Calculated properties

[r2SCAN+SOC] (100)-oriented In₂Pd₇Ba₃ surface (C2/m), 4.7 Å slab: density of states N(E) averaged over approximately EF ± 0.2 eV = 0.441 states/eV per atom